Calculated properties

Q: What does one-shot HSE06 on r2SCAN+rVV10 orbitals and geometries give for an unsupported 6-cation-layer Hf0.5Zr0.5O2 (001) slab cleaved from the monoclinic P21/c phase (2×1 lateral cell, Hf and Zr alternating plane by plane, bare surfaces, 1 Ca on Hf sites and 1 O vacancy per 53 Å² cell, dopants in the middle layers) (remark: not checked against measurements)?
A: The Ca solution energy with rock-salt CaO as the Ca source and monoclinic HfO2 as the sink is 1.141 eV per Ca.